Calculated properties

| formula | space group | system | theory | remark | result | experimental value |
|---|---|---|---|---|---|---|
| titanium nitride(553) | #225 | unreconstructed vicinal of Ti-terminated (111), edge termination lowest in energy in PBEsol at midpoint chemical potentials, minimum coordination 3 (on Ti), Δn_N = +0.67 per period relative to crystal and terraces | LDA on rescaled PBEsol geometries | not checked against measurements | work function 4.4 eV | TiN (Fm-3m): work function 4.6 eV |
| Hf2Si2O5N2 glass | - | reaction Si-O + HBr → Si-Br + H-O of one molecule with one Si-O bond, min. found across such bonds | r²SCAN+rVV10 | barely checked against measurements; a learned potential made the glass; probably about 0.2 eV too low, to judge by coupled cluster on molecules; the search is unsure in glasses with a metal; the molecule may have easier ways to react; the attacked bond doesn't fully break | transition-state energy (relative to the free gas and the empty glass) 0.82 eV | - |
| a-GaZnO (Ga:Zn = 5:1) | - | O atom (bonded to 3 Ga; 2.53 Å from the defect) at an O vacancy with one H 2.9 Å away (charge -1; as H on metal; the missing O was bonded to 3 Ga; the metals nearest to the vacant site are Ga at 1.5 Å, Ga at 1.6 Å, Ga at 2.1 Å, Ga at 3.1 Å and Ga at 3.5 Å) | HSE06 on r²SCAN geometries | such values missed their lab check; a learned potential made the glass; metals trap two of the electrons | quadrupole coupling C_Q of ¹⁷O 5.17 MHz | - |
| ZrO2 (polar orthorhombic, No. 29) doped with Sc on 3.12% of cation sites and H on 1.56% of anion sites | - | stress-free, single Zr31ScO63H special quasirandom structure, collective polarization reversal through the Pbcm intermediate with oxygen crossing the cation planes | HSE06 on r²SCAN+rVV10 geometries | - | theoretical band gap (at the transition state) 5.5 eV | - |
| interphase-boundary diffusion of Ge along coincidence-matched Ir(111)/O-terminated α-quartz SiO2(0001) | - | 13:4 coincidence cell, rotation angle 13.9°, SiO2 strained by -0.4% and -0.4% | RPBE | the same calculation in r2SCAN missed its lab check; an idealized interface | migration barrier of the pair of substitutional Ge and a vacancy on Ir sites (along [-101]) 2.41 eV; migration barrier of the pair of substitutional Ge and a vacancy on Ir sites (along [1-21]) 2.41 eV | - |
| 4H-silicon carbide | #186 | (As_Si–Al_Si) defect complex, 4H polytype, charge 0, on the Si site with 4 C at 1.89 to 1.90 Å and the Si site with 4 C at 1.88 to 1.89 Å, atom: As with 4 C at 1.89 to 1.93 Å, part of the defect | r²SCAN ΔSCF | such values missed their lab check | core-level As 3d binding-energy shift (relative to As on Si's site at charge +1) -0.48 eV; initial-state part of the As 3d shift (relative to As on Si's site at charge +1) -0.48 eV; final-state (screening) part of the As 3d shift (relative to As on Si's site at charge +1) 0.00 eV | - |
| the reaction CH3OH* → CH3* + OH* on Ir(111) precovered with 1.9 (MeCp) per nm² | - | 1.61 nm² cell | RPBE//rev-vdW-DF2 | it binds differently on the clean surface; the clean surface's cell may differ in width | energy of the transition state less that on the clean surface, both relative to the gas 0.03 eV | - |
| S-for-Co substitution at the B20 CoSi(001)‖bcc-Ta(110) coincidence interface | - | areal solute density 1/1.15 nm⁻², commensurate 6:15 surface cells, θ = 1°, ε(Ta) = 2.7%, -3.2% | RPBE | not checked against measurements; an idealized interface, with no sites tried inside the Ta; a lower, rearranged form isn't counted; the interface was relaxed in a higher electronic state; the solute relaxes over 1 Å off that site | segregation energy from a substitutional site in bulk CoSi (negative if bound) (most stable site) -3.92 eV | - |
| α-cristobalite SiO2(101) with 4.9 single silanols per nm² | - | C atom (bonded to H, 2 C and Sr; one of 10 alike) of intact adsorbed SrCp2, coverage 0.61 per nm² | PBEsol ΔSCF on r²SCAN+rVV10 geometries | its lab check passed, but had no case like this | core-level C 1s binding energy (from the vacuum level of the adsorbate-free surface, calibrated to one measured line) 288.44 eV | - |
| dissociation of gaseous NbCl5(OH2) into NbCl5 and H2O | - | - | CCSD(T)//ωB97X-D3(BJ) | not checked against measurements | bond dissociation energy at 0 K 0.65 eV | - |
| luzonite-type Ga3AlAs4 | - | point defect Na_Al, ordered alloy, under the most favorable growth conditions for the defect, Δμ_Na = -0.85 eV and Δμ_Al = -1.07 eV relative to the elemental phases | r²SCAN with HSE06 band edges | the defect may not keep this charge in a larger cell; not checked against measurements | formation energy with Fermi level at valence band top (charge +2) 3.70 eV | - |
| reaction Rh(MeCp)* → Rh(cyclo[C(CH2)CHCHCHCH])* + H* on Rh(100) | - | - | harmonic transition-state theory on r²SCAN+rVV10//rev-vdW-DF2 | the same calculation in rev-vdW-DF2 missed its lab check on barriers; an adsorbate's ring lies on the surface, and has nearly left its metal; the barrier may be too low, as DFT didn't follow the whole path | log10 of the backward rate constant in s⁻¹ (300 °C, per site at unit coverages) 4.4 | - |
| Cl-precovered Mo(110) (8.9 Cl per nm²) with adsorbed N2O | - | periodic surface cell of 1.12 square nanometres | optB88-vdW//rev-vdW-DF2 | a rough estimate, and no saddle | energy to press the molecule through the layer, relative to the gas 0.46 eV | - |
| monoclinic hafnium oxide | - | (Zr_Hf–Sc_Hf) defect complex, charge 0, spin 1/2, about C1 symmetry, nucleus: O with 2 Hf at 2.14 to 2.23 Å and 1 Sc at 2.19 Å, with the most spin | PBEsol on HSE06 geometries | - | isotropic ¹⁷O hyperfine coupling a -17.9 MHz; axial ¹⁷O hyperfine coupling b (A∥ = a + 2b) -71.6 MHz; quadrupole coupling eQVzz/h of ¹⁷O -7.64 MHz; net spin on the atom (in its Voronoi cell) 0.492 electrons | - |
| ScAl7N8 | Cm | Ca on Al's site, an ordered alloy, on the 2a site with 4 N neighbours at a mean 1.91 Å | r²SCAN with HSE06 band edges + a polaron self-interaction correction | this method missed its lab check on levels | zero phonon line (electron capture at charge 0) 3.98 eV; relaxation energy (electron capture at charge 0) 0.67 eV; mean phonon energy (electron capture at charge 0) 75 meV; lower bound on the Huang Rhys factor (electron capture at charge 0) 9.0; classical barrier to nonradiative capture (electron capture at charge 0) 4.05 eV; emission width at 300 K (electron capture at charge 0) 0.56 eV | - |
| anatase TiO2(101) fluorinated to 5.2 terminal plus 5.2 bridging F per nm² | - | etch step *TiF + *O + HF(g) + H2O(g) → *TiF-F + *O-H + H2O(g), where F is shared with Ti (HF splitting its H-F bond over TiF and O, with H2O as the proton's relay), at a site with one Ti that starts bonded to O at 1.86, O at 1.93, O at 1.93, O at 1.96, O at 2.00 and F at 1.98 Å, 1.16 nm² cell | r²SCAN+rVV10 | - | change in the cell's outward dipole (after the step, with any gaseous product gone, from the surface before the step) 0.07 e Å | - |
| cubic dysprosium oxide | - | point defect Pt_i | HSE06 | - | distance from the Pt atom to its nearest neighbour, O (charge +4) 2.04 Å; distance from the Pt atom to its nearest neighbour, O (charge +3) 2.06 Å; distance from the Pt atom to its nearest neighbour, O (charge +2) 2.06 Å; distance from the Pt atom to its nearest neighbour, O (charge 0) 1.94 Å; distance from the Pt atom to its nearest neighbour, O (charge -2) 2.47 Å | - |
| trimolybdenum silicide | #223 | B trapped at a vacancy of Si | RPBE on rescaled r²SCAN geometries | not checked against measurements | log10 of the vacancies per host atom needed to trap half of the B (100 °C) -65.9; log10 of the vacancies per host atom needed to trap half of the B (400 °C) -36.7; log10 of the vacancies per host atom needed to trap half of the B (800 °C) -23.1 | - |
| 2H-molybdenum disulfide | - | (O_S–O_S) defect complex, 2H polytype at the experimental lattice, D3h defect in the 0 charge state | RPBE | - | mean distance from O to 3 Mo neighbours (for the other of the defect's two O) 2.077 Å; mean distance from O to 3 Mo neighbours (for one of the defect's two O) 2.076 Å | - |
| I-terminated Si(100)-(2×1), one I per dimer atom | - | etch step (*Si)2(*SiI)SiI → the surface without it + SiI2(g) (SiI2 leaving, with its neighbour's I), in-plane supercell area: 1.18 nm2 | r²SCAN+rVV10 | a ligand bridges two atoms, which the equation doesn't show; for the first to leave a perfect terrace; includes the strain of a crowded layer | zero-point correction to the reaction energy (to the separated products) -0.11 eV | - |
| amorphous Ga-Zn oxide (Ga:Zn = 1:5) | - | O atom (bonded to 1 Ga and 3 Zn; 3.01 Å from the defect) at interstitial H (charge -1; as H on metal; nearest metals Zn at 1.6 Å, Zn at 1.7 Å, Zn at 2.7 Å, Zn at 2.9 Å and Zn at 3.0 Å) | r2SCAN | such values missed their lab check; a learned potential made the glass; usually not the lowest form at this charge; includes a lasting rearrangement of the glass | quadrupole coupling C_Q of ¹⁷O -2.63 MHz; field-gradient asymmetry η 0.53 | - |
| SiO2 on the polar faces of 4H-SiC | - | C atom (bonded to 3 Si at 1.77 to 1.79 Å; 2.4 Å from the defect's centre; 1.0 Å into the 4H-SiC from the interface at the Si face (0001) of 4H-SiC) at a Si vacancy with added 2 H (charge -2; 3.4 Å into the 4H-SiC from the interface at the Si face (0001) of 4H-SiC) in a stack | r²SCAN ΔSCF on HSE06 geometries | atoms' shifts narrowly missed their lab check; one small model of the interface | core-level C 1s binding-energy shift (relative to the mean line inside the 4H-SiC without the defect) -2.42 eV | - |
| Ga2O3 in the amorphous phase | - | Ga atom (bonded to 6 O; to 5 O without the defect; 3.98 Å from the defect) at an O vacancy with one H 2.3 Å away (charge -1; as H on metal; the missing O was bonded to 3 Ga; the metals nearest to the vacant site are Ga at 1.0 Å, Ga at 1.7 Å, Ga at 3.0 Å, Ga at 3.5 Å and Ga at 3.6 Å) | r2SCAN | such values missed their lab check; a learned potential made the glass; metals trap two of the electrons; includes a lasting rearrangement of the glass | quadrupole coupling C_Q of ⁷¹Ga 15.8 MHz; field-gradient asymmetry η 0.49 | - |
| a-InGaO (In:Ga = 2:1) | - | In atom (with a share of the trapped electrons; neighbours O at 2.16, 2.25, 2.25 and 2.27 Å; nearest metal In at 2.86 Å; 1.89 Å from the defect) at an O vacancy holding one H (charge -1; as H on metal; the missing O was bonded to 3 In and 1 Ga; nearest metals In at 1.9 Å, Ga at 2.1 Å, In at 2.1 Å, In at 2.6 Å and In at 3.3 Å) | LAK ΔSCF on r²SCAN geometries | not checked against measurements; a learned potential made the glass; the structure isn't a minimum in HSE06; it may ionize in a larger cell; metals trap two of the electrons, and in HSE06 such forms are almost never as stable as charge +1; without the cell's charged background, about 0.2 eV higher per unit of positive charge | core-level In 3d binding-energy shift (relative to its element's mean in the defect-free film) -0.40 eV | - |
| substitutional fluorine impurity (F_O) in amorphous In2O3 | - | at the oxygen site with four indium nearest neighbours at 2.05, 2.11, 2.20 and 2.23 Å prior to defect formation | r2SCAN | a learned potential made the glass; not checked against measurements; one site in one model | Fermi level, counted upwards from the conduction band minimum, at which the ion takes two electrons and parts into a neutral O vacancy and a distant ion (charge +1) 1.24 eV | - |
| Si0.5Ge0.5(100) with all dimers as OH–Si–Ge–H, alternating in orientation along the row | - | C atom (in C5H13AlO; bonded to 3 H and Al; one of 2 alike) of reacted AlMe2(OiPr) (turned into C5H14AlO2 (with OH from the slab, on Si)), surface concentration Γ = 0.82 nm⁻² | r²SCAN ΔSCF on r²SCAN+rVV10 geometries | not checked against measurements; one random arrangement of the alloy; other products may be lower | core-level C 1s binding-energy shift (relative to C bonded to 3 H and Al in gaseous AlMe2(OiPr)) -1.76 eV; initial-state part of the C 1s shift (relative to C bonded to 3 H and Al in gaseous AlMe2(OiPr)) -0.64 eV; final-state (screening) part of the C 1s shift (relative to C bonded to 3 H and Al in gaseous AlMe2(OiPr)) -1.12 eV | - |
| cubic gallium arsenide | - | (Ga_As–B_Ga) defect complex, charge -1, spin 1/2, about Cs symmetry, nucleus: B with 1 Ga at 2.12 Å and 3 As at 2.15 Å, part of the defect, 2.12 Å from the atom with the most spin | r²SCAN on HSE06 geometries | - | quadrupole coupling eQVzz/h of ¹¹B -1.28 MHz; net spin on the atom (in its Voronoi cell) -0.002 electrons | - |
| cristobalite-like germanium diselenide | #122 | point defect Ru_Ge | G0W0 from r²SCAN + r²SCAN+rVV10 relaxation energies | less sure for a partly filled d or f shell; not converged with the cell's size; not checked against measurements | transition level above valence band (+1/0) 0.84 eV | - |
| gas-phase reaction SnClF3 + HF → SnF4 + HCl | - | - | ωB97M-V//ωB97X-D3(BJ) | this method missed its lab check on activation energies | activation enthalpy at 298 K (from separated reactants, singlet path) 47.4 kJ/mol | - |
| atomic Ir adsorbed on Al/Ir-terminated IrAl(110) precovered with 6.8 Al(CH3) per nm² | - | periodic surface cell of 1.02 square nanometres | r²SCAN+rVV10//rev-vdW-DF2 | the same calculation in rev-vdW-DF2 missed its lab check on clean surfaces; the layer rearranges into a higher form than its reference, and a lower one may exist | formation energy (against Ir(s)) -0.27 eV; change in adsorption energy from the clean surface (positive if weaker) -2.09 eV | - |
| orthorhombic (Pca2_1) HfO2(001) ferroelectric capacitor with Mo-terminated MoN(0001) electrodes at zero bias | - | 8 cation layers thick, NiAs-type MoN strained to match the film, abrupt interfaces, single domain, polarization referenced to cubic fluorite | r²SCAN+rVV10 | this method missed its lab check; the electrode is strained by up to 5.7%; includes any change in the interface's bonding | change in the electron barrier on polarization switching (pointing away from the electrode minus toward it) -0.63 eV; effective screening length -0.046 Å | - |
| bare W(110) | - | band of the rock of CH3 bonded to C (mixed with the twist of CH2 bonded to C and S; the higher in wavenumber of 2 such; one mode per cell) at the reacting site after the step EtSH → SEt* + H* (EtSH dissociates at a bond to H), 1.1 nm² cell | PBEsol | such values missed their lab check in r2SCAN+rVV10; the product may have lower forms | harmonic wavenumber 1193 cm-1 | - |